At the r2SCAN+rVV10 level, the (100) surface of Cs4VS4 [P42/nmc] shows a surface energy of 0.3 J/m².

At the r2SCAN+rVV10 level, the (010) surface of As2TeS2 [Cmc21] shows a surface energy of 0.2 J/m².

At the r2SCAN+rVV10 level, SbAs₃Te₆(101̄) [P2₁/m] shows a surface energy of 0.3 J/m².

At the r2SCAN level, V₃Mn₄C₅(011̄2) [P3̄m1] shows a surface energy of 2.0 J/m².